DFT results

α-cristobalite SiO2(101) surface with 4.9 single silanol groups per nm², band of the O-H stretch of OH bonded to Hf (the 3rd highest in wavenumber of 3 such; one mode per cell) at the reacting site before the step Hf-O-H* + Hf(NMe2)4 → Hf-O-Hf(NMe2)3* + HNMe2 (earlier: HfCl4 binds at O-H and loses Cl as HCl, then H2O replaces the grafted group's Cl with OH, releasing HCl (three times)), in-plane cell area of 1.6 nm² by DFT (PBEsol) (remark: not checked against measurements; rough, from few k-points) -> IR intensity per cell summed over both in-plane directions 53 km/mol